Calculated properties

Formula & Space group & Method & Remark & Energy of mixing from K2AlF5 and Ag2AlF5 in the P4/mmm structure [meV/atom] \\
\hline
orthorhombic KAgAlF$_{5}$ & Pmmm, no. 47 & PBEsol & doubtful: the cell and its end members may not have kept one structure & -0.406 \\